| Formula | Space group | Functional | Re εr at 633 nm wavelength | Imaginary permittivity ε″ at 633 nm |
|---|---|---|---|---|
| SrIn5Ga2 | Immm, orthorhombic | r2SCAN meta-GGA | -19 | 35 |
| Y2MgRh2 | Immm, orthorhombic | r2SCAN meta-GGA | 1.1 | 16 |
| YPb2 | Cmcm, orthorhombic | r2SCAN meta-GGA | -7.0 | 18 |
| ZnGa3 | P4/mmm | r2SCAN meta-GGA | -44 | 18 |
| La3Zn3Al8 | Immm | r2SCAN meta-GGA | -2.9 | 31 |
| Ba2Pd3CuSb4 | P-4m2 | r2SCAN meta-GGA | -3.3 | 7.2 |
| ScZrSi | P4/nmm | r2SCAN meta-GGA | 6.5 | 20 |
| La2BiTe | R-3m | r²SCAN+rVV10 | 8.8 | 6.2 |